First-principles data

Formula & Symmetry & Case & Method & Remark & Formation energy E_f [eV] \\
\hline
In6Mg6Sr & C2/m & neutral magnesium vacancy (site 2 of 2), 26-atom cell, μ_i = μ_i(pure element) & HSE06 & doubtful: it includes the strain energy of another functional's geometry & 0.7 \\